Simulation summary

Within PBE, AlIn3N4 in Pm-3m (keeping the ScIn3N4 lattice) is found to have an average nearest-neighbor distance ⟨dNN⟩ of 2.334 angstrom and a ⟨d⟩ from the Al site to its 6 NNs of 2.334 angstrom.

Within PBE, η-Cu2In in P63/mmc (on the lattice of Ni2In) is found to have an average nearest-neighbor distance ⟨dNN⟩ of 2.535 angstrom and a first-shell ⟨d⟩ at the Cu site of 2.746 angstrom.

Within PBE, B1 aluminum nitride ((001) biaxial strain, ε∥ = -3%, ε⊥ = 0) is found to have an average nearest-neighbor distance ⟨dNN⟩ of 1.974 angstrom, a minimum first-shell distance around N of 1.974 angstrom and a first-shell N bond distance (max.) of 2.035 angstrom.

Within PBEsol, Ir2Cu in I4/mmm (keeping the Co2Cu lattice) is found to have an average nearest-neighbor distance ⟨dNN⟩ of 2.327 angstrom and a ⟨d⟩ from the Ir site to its 6 NNs of 2.384 angstrom.